r2SCAN on HSE06 geometries gives Si on As's site next to Zn on Ga's site in zinc-blende GaAs (F-43m) (charge -1, spin 1/2, about C3v symmetry, nucleus: As with 4 Ga at 2.45 to 2.46 Å, 8.05 Å from the atom with the most spin, mean of 3 alike) (remark: the isotropic part lacks core polarization; in a test radical the isotropic part was over 25% off the all-electron value) an isotropic part of the ⁷⁵As hyperfine interaction of 11.2 MHz and an axial hyperfine interaction parameter b for ⁷⁵As (where A∥ = a + 2b) of 5.26 MHz.